DFT results

formula, space group, functional, result
rhombohedral CaISbYb, R3m, r²SCAN+rVV10, quadrupole coupling size (Sb) 64.0 MHz; highest NQR line (Sb) 19.2 MHz; field gradient Vzz (I) -5.14 ×10²¹ V/m²; field gradient's asymmetry (I) 0.00; quadrupole coupling size (I) 85.6 MHz; highest NQR line (I) 25.7 MHz
monoclinic Li2Na3O6Ru, C2/m, r²SCAN, quadrupole coupling size (Ru) 45.8 MHz; highest NQR line (Ru) 12.7 MHz